First-principles data

Tb2CH2 (space group P-3m1) was studied in GGA-PBE (remark: 4f moments left out), where its net magnetic moment equals 0.00 μB per atom.
Within r²SCAN, Co9Hf2Si8 (space group P6/mmm) is found to have a formation energy of -0.51 eV per atom.
Within GGA-PBE, NiMn2Ca2Sb4 (space group P4mm) is found to have a volume of 23.3 Å³ per atom.
Sr2H5N (space group Imm2) was studied in HSE, where its calculated band gap equals 4.35 eV.
cesium hexachlorotantalate(V) (space group F-43m) was studied in r²SCAN, where its net magnetic moment equals 0.00 μB per atom.
CrAsO4 (space group P21/c) was studied in r²SCAN, where its largest atomic moment equals 2.36 μB, its magnetisation equals 0.00 T and its lead of parallel spins over the best other order equals -21 meV per magnetic atom.
Within r2SCAN+rVV10, Cu2ZnSiSe4 (space group I-4) is found to have a net magnetic moment of 0.00 μB per atom.
FePb2SbO6 (space group C2) was studied in r²SCAN, where its density equals 8.15 g/cm³, its cohesive energy equals 4.36 eV/atom and its states at Fermi level equals 0.11 per eV per atom.